{"formula": "tantalum tetratelluride", "sg": "No. 66", "case": "Co at the Ta position, 1/8 substitution", "xc": "MACE-MPA-0 (machine-learned potential)", "remark": "doubtful", "substitution energy [eV]": 2.43}
{"formula": "PdGeSe3", "sg": "No. 12", "xc": "SCAN", "electron effective mass [m_e]": 0.34}
{"formula": "Fe7B3", "sg": "No. 186", "xc": "r²SCAN", "density of states within about 0.4 eV of the Fermi level [states/eV per atom]": 0.454, "spin polarisation near the Fermi level [%]": -30.42, "largest spin moment on one atom [μB]": 2.590}
{"formula": "Ga3AlSeTe5", "sg": "No. 8", "case": "(010)-oriented surface, 6.2 Å slab", "xc": "r²SCAN", "electron affinity [eV]": 4.05}
{"formula": "L12 Ni3Sn", "xc": "rSCAN", "density of states within about 0.4 eV of the Fermi level [states/eV per atom]": 0.789}
{"formula": "Ti5V3Al2N6", "sg": "No. 156", "xc": "PET-OMat-S (machine-learned potential)", "shear modulus (Hill average) [GPa]": 130.7, "Young's modulus (Hill average) [GPa]": 322.3, "elastic constant C11 [GPa]": 366.1, "elastic constant C12 [GPa]": 110.5, "elastic constant C13 [GPa]": 125.5, "elastic constant C33 [GPa]": 354.7}
{"formula": "Ba6IrPtAu2", "sg": "No. 146", "case": "neutral Au vacancy (site 1 of 2), 30 atoms per supercell", "xc": "r²SCAN", "density of states within about 0.4 eV of the Fermi level [states/eV per atom]": 0.643}
{"formula": "HfZr4Ag", "sg": "No. 123", "case": "neutral interstitial C atom, 24-atom cell, chemical potentials of the pure elements", "xc": "PBEsol", "formation energy [eV]": -1.58}
{"formula": "tritin tetraoxide", "sg": "No. 14", "case": "Ir at the Sn position (6-fold site), 1/12 substitution", "xc": "MS0", "net spin moment of the cell [μB]": 0.999, "largest spin moment on one atom [μB]": 0.683}
{"formula": "Ti2Se3", "sg": "No. 167", "xc": "PBEsol", "volume [Å³/atom]": 19.8}
{"formula": "Ga6N3PAs2", "sg": "No. 157", "xc": "PET-OMAD-S (machine-learned potential)", "shear modulus (Hill average) [GPa]": 42.74, "Young's modulus (Hill average) [GPa]": 112.0, "elastic constant C11 [GPa]": 147.9, "elastic constant C12 [GPa]": 73.23, "elastic constant C13 [GPa]": 57.11, "elastic constant C33 [GPa]": 220.9}
{"formula": "wolframite-type indium orthoniobate", "case": "(001)-oriented surface, 5.1 Å slab", "xc": "HSE06", "theoretical smallest direct gap [eV]": 4.464}